| Formula | Symmetry | Case | Functional | Remark | Result |
|---|---|---|---|---|---|
| O4SiZr | I4_1/amd | Si-site vacancy, q = -1, S = 1/2, approximately C1 symmetry | PBEsol on HSE06 geometries | the state is in doubt | net unpaired spin on all oxygen atoms combined 0.99 electrons; net unpaired spin on all silicon atoms combined 0.00 electrons; net unpaired spin on all zirconium atoms combined 0.01 electrons |
| α-quartz O2Si | - | P-O pair (P_Si–O_i), q = 0, S = 1/2, approximately C2 symmetry | DD-PBE0 on HSE06 geometries | - | net unpaired spin on all oxygen atoms combined 1.03 electrons; net unpaired spin on all phosphorus atoms combined -0.02 electrons; net unpaired spin on all silicon atoms combined 0.00 electrons |
| baddeleyite (O2Zr) | - | Sb dopant on a Zr site, q = 0, S = 1/2, approximately C1 symmetry | PBEsol on HSE06 geometries | this charge is never the stable one | net unpaired spin on all oxygen atoms combined 0.62 electrons; net unpaired spin on all antimony atoms combined 0.29 electrons; net unpaired spin on all zirconium atoms combined 0.09 electrons |
| diamond cubic Si | Fd-3m | Zn on Si's site next to interstitial O, charge -1, spin 1/2, about Cs symmetry | DD-PBE0 on HSE06 geometries | - | net unpaired spin on all oxygen atoms combined 0.04 electrons; net unpaired spin on all silicon atoms combined 0.82 electrons; net unpaired spin on all zinc atoms combined 0.13 electrons |
| B4 OZn | - | native O interstitial, q = +1, S = 1/2, approximately C1 symmetry | DD-PBE0 on HSE06 geometries | - | net unpaired spin on all oxygen atoms combined 0.96 electrons; net unpaired spin on all zinc atoms combined 0.04 electrons |
| anatase TiO2 | I41/amd | vacancy of Ti, charge -3, spin 1/2, about C2v symmetry | PBEsol on HSE06 geometries | this charge is never the stable one | net unpaired spin on all oxygen atoms combined 1.07 electrons; net unpaired spin on all titanium atoms combined -0.07 electrons |
| cassiterite (O2Sn) | - | oxygen–tin divacancy (V_O–V_Sn), q = -1, S = 1/2, approximately C1 symmetry | hybrid DFT (HSE06) | - | net unpaired spin on all oxygen atoms combined 1.01 electrons; net unpaired spin on all tin atoms combined -0.01 electrons |
| tetragonal SrTiO3 | I4/mcm | vacancy of Sr, charge -1, spin 1/2, about C1 symmetry | PBEsol on HSE06 geometries | this charge is never the stable one; some of the distortion may be the host's own | net unpaired spin on all oxygen atoms combined 1.09 electrons; net unpaired spin on all strontium atoms combined -0.01 electrons; net unpaired spin on all titanium atoms combined -0.08 electrons |
| cubic Y2O3 | Ia-3 | vacancy of Y, charge 0, spin 1/2, on the Y site with 6 O at a mean 2.28 Å, about C2 symmetry | r²SCAN on HSE06 geometries | - | net unpaired spin on all oxygen atoms combined 1.00 electrons; net unpaired spin on all yttrium atoms combined -0.01 electrons |